Calculated properties

| Crystal | Space group | System | Functional | Remark | Result |
|---|---|---|---|---|---|
| isolated neutral S–Tc diatomic system | - | lowest electronic state found, the interaction energy over the bare nuclei's repulsion | scalar-relativistic r²SCAN | not checked against measurements | screening function of the repulsive pair potential at 0.25 Å 0.189; screening function of the repulsive pair potential at 0.3 Å 0.149; screening function of the repulsive pair potential at 0.35 Å 0.121; screening function of the repulsive pair potential at 0.4 Å 0.0982; screening function of the repulsive pair potential at 0.45 Å 0.0786; screening function of the repulsive pair potential at 0.5 Å 0.0639 |
| Cu | - | V(Cu)–Ag(Cu) complex, in the lowest form on its migration path | DFT-PBEsol | this method missed its lab check | defect relaxation volume 1.6 Å^3 |
| gas-phase reaction HfI(NMe2)3 → HfI(NMe2)2 + NMe2 | - | - | PBE0-D3(BJ) | not checked against measurements | enthalpy of bond dissociation at 298 K 392.6 kJ mol⁻¹; ΔS_rxn at 298 K and 1 bar 209 J/(mol K) |
| clean Ru(0001) | - | N atom (bonded to 2 C and Zr, and to Ru of the surface; one of 3 alike) of intact adsorbed Zr(NMe2)4, coverage 0.99 per nm² | RPBE ΔSCF on r²SCAN+rVV10 geometries | its lab check passed, but had no case like this | N 1s BE (vs. E_F, one-point calibration to experiment) 398.62 eV |
| one F-for-Si substitution 3.1 Å deep in C54-type TiSi2(111) with Si termination | - | axes a < b < c | BEEF-vdW on rescaled rev-vdW-DF2 geometries | the same calculation in rev-vdW-DF2 missed its lab check on pure metals; the clean surface is partly reconstructed | incorporation energy of F in place of Si (F supplied by gaseous HF minus ½ H2, displaced atom going to crystalline Si) 1.66 eV; segregation energy relative to the equivalent site 4.4 Å below the surface (negative if this site is favored) -0.43 eV |
| γ-TiAl(110) slab with one Pt-for-Al substitution 5.5 Å from its Al-terminated surface | - | indices of the four-atom cell | RPBE on rescaled rev-vdW-DF2 geometries | the same calculation in rev-vdW-DF2 missed its lab check on pure metals | Pt_Al defect formation energy with chemical potentials from solid Pt and solid Al -1.16 eV |
| the reaction cyclo[CCHCHCHCH]* → CHCHCHCCH* on Hf/N-terminated HfN(100) | - | - | RPBE//rev-vdW-DF2 | the program warned about an electronic state | activation energy from the adsorbed reactant 2.01 eV |
| elementary step *WI → *W + *I on the Si-terminated tetragonal WSi2(112) surface | - | - | optB88-vdW//rev-vdW-DF2 | this method puts whole depositions too far uphill | ΔE_r (each adsorbed species calculated separately) 0.99 eV |
| isolated neutral H–Cd diatomic system | - | lowest electronic state found, relative to the separate atoms | scalar-relativistic CCSD(T) | not checked against measurements | E_int at R = 0.6 Å 61.62 eV; E_int at R = 0.7 Å 36.15 eV; E_int at R = 0.8 Å 21.92 eV; E_int at R = 0.9 Å 13.41 eV; E_int at R = 1 Å 8.066 eV; E_int at R = 1.1 Å 4.632 eV |
| monoclinic HfO2 | - | C(O) defect, charge +1, spin 1/2, on the O site with 3 Hf at a mean 2.08 Å, about C1 symmetry, nucleus: Hf with 7 O at 2.04 to 2.24 Å, 3.14 Å from the atom with the most spin | DFT-HSE06 | - | Voronoi atomic spin population ρ 0.010 electrons; s-orbital spin population in the atom's PAW sphere 0.001 electrons; spin-up minus spin-down p occupation in the atom's PAW sphere 0.001 electrons; d-orbital spin population in the atom's PAW sphere 0.008 electrons |
| the reactant complex of the gas-phase abstraction MoO2Br2 + SiCl3 → MoO2Br + SiBrCl3 | - | doublet | r²SCAN-D4//ωB97X-D3(BJ) | not checked against measurements | relative enthalpy at 298 K (vs. separated reactants) -14.5 kJ mol⁻¹ |
| GaInO4Zn | P2/m | Sn(In)–Li(Zn) complex, with its cations ordered, in its lowest form at each charge | DFT-HSE06 | the pair may not be bound; the supercell may bias an open shell's anisotropy; not checked against measurements | thermodynamic transition level ε(+2/+1) relative to the valence band maximum at a hydrostatic volumetric strain of -1.5% 0.092 eV; thermodynamic transition level ε(+2/+1) relative to the valence band maximum at a hydrostatic volumetric strain of +1.5% 0.233 eV; CTL (+2/+1) referenced to the valence band edge, +2% in-plane biaxial strain on (001) 0.011 eV; (+2/+1) charge transition level above the VBM at -1% strain under uniaxial stress along [100] 0.171 eV; (+2/+1) charge transition level above the VBM at +1% strain under uniaxial stress along [100] 0.157 eV |
| gas-phase elimination of atomic bromine from SnCl2Br⁺ yielding SnCl2⁺ | - | - | ωB97M-V//ωB97X-D3(BJ) | not checked against measurements | energy change on dissociation at 0 K 2.68 eV |
| isolated slab with 5 metal-atom layers built from bulk ferroelectric Pca21 ZrO2 in the (111) orientation | - | polar axis c, at -1.5% biaxial strain, bare | r²SCAN on r²SCAN+rVV10 geometries | not checked against measurements | energy of the equally strained parent crystal relative to the unstrained bulk monoclinic (P21/c) phase 74.2 meV per cation; vacuum level (VL) offset of the +P face with respect to the −P face -1.96 eV |
| [Ti(C2H4NO2)2(OH)2] in water | - | octahedral, singlet, ligand bound by 2 amine N and 2 carboxyl O; ligand, in any protonation state: glycinate | B3LYP-D4/C-PCM with 12 explicit outer waters | - | d_av(Ti–O_carboxyl) 2.006 Å; average distance from titanium to the coordinated amino nitrogen 2.239 Å; mean Ti–OH bond distance 1.812 Å; number of H-bonds donated by the solute to the outer waters 4; number of solute–outer water hydrogen bonds with the solute as acceptor 4 |
| Si0.5Ge0.5(100)-(2×1), with one H on each dimer atom, after replacing 4.9 H per nm² by Cl | - | reaction H(surface) + 1/2 Cl2(g) → Cl(surface) + 1/2 H2(g), 1.23 nm² cell | RPBE//r²SCAN+rVV10 | r2SCAN+rVV10 missed its lab check on metals; one random arrangement of the alloy | coverage-averaged reaction energy, 0 → this coverage -1.47 eV |
| Sc segregated at the Σ5 (210)[001] symmetric tilt grain boundary in fcc Rh | - | most stable site, one solute atom per 0.81 nm² | DFT-r2SCAN | - | shortest Sc-Rh distance from the solute 2.81 Å; net Bader charge of the Sc solute 1.63 e; Voronoi volume of the Sc solute 16.8 Å^3 |
| gaseous ReO2Me | - | name: methyldioxorhenium | B2GP-PLYP-D3(BJ)//ωB97X-D3(BJ) | not checked against measurements | IP_ad 8.76 eV; VEA 1.27 eV; EA (adiabatic) 1.97 eV; VDE (anion) 2.29 eV |
| fluorine incorporated in place of oxygen in an amorphous Ga-Zn-O network (Ga-to-Zn ratio of 1 to 1) | - | at an O site originally bonded to Ga at 1.89 Å, Zn at 1.94 Å, Zn at 1.97 Å, Zn at 2.05 Å | HSE06 (relaxed in HSE06) | a learned potential made the glass; not checked against measurements; one site in one model; includes a lasting rearrangement of the glass | ΔE_rxn of O vacancy filling (½F2 reference, charge 0 → +1, E_F = E_C, negative when favored) -3.53 eV; ΔE_rxn of O vacancy filling (½F2 reference, charge +2 → +1, E_F = E_C, negative when favored) -5.44 eV |
| gas-phase dissociation RuCpCl(CO)2 → RuCp(CO)2 + Cl | - | - | B2GP-PLYP-D3(BJ)//ωB97X-D3(BJ) | not checked against measurements | bond dissociation energy at 0 K 3.34 eV |
| non-crystalline In–Ga–Zn oxide with [In]:[Ga]:[Zn] = 1:3:6 | - | O atom (bonded to 2 In and 1 Zn at 1.97 to 2.15 Å), defect-free, quenched sample 4 | r²SCAN with semicore states | such values missed their lab check; a learned potential made the glass | C_Q(¹⁷O) -2.83 MHz |
| beta-N4Si3 | - | Si(i) defect, net spin 1 μB at charge +3 and 0 μB at charge +2, in a metastable form at charge +2 | DD-r²SCAN | such values missed their lab check | vertical optical emission energy, conduction band to defect, charge +3 before capture 4.74 eV; Franck-Condon photoionization energy for hole release from charge +3 2.21 eV |
| non-crystalline In–Ga–Zn oxide with [In]:[Ga]:[Zn] = 1:1:4 | - | O atom (neighbours Ga at 1.84 Å (which has 4 O), Zn at 1.99 Å (4 O), Zn at 2.02 Å (4 O)), defect-free, quenched sample 1 | LAK ΔSCF on r²SCAN geometries | not checked against measurements; a learned potential made the glass | O 1s core-level binding energy shift relative to the O average in the defect-free film -0.33 eV |
| amorphous Al2O3 with 7.2 OH per nm² | - | reaction O-[C4H12NSi]* + MoO2Cl2 → O-MoOCl2(O[C4H12NSi])* at a full inhibitor layer of bis(dimethylamino)dimethylsilane (bound by SiMe2(NMe2)2 + H* → SiC4H12N* + C2H7N; 1.8 per nm²), 1.11 nm² cell | HSE06-D3(BJ)//r²SCAN+rVV10 | not checked against measurements; one patch of a glass that a learned potential made; the slab has a lower form | apparent activation energy relative to the separated reactants 0.67 eV; reaction barrier from the adsorbed state 2.33 eV; reaction energy from the separated reactants to the adsorbed products -1.07 eV |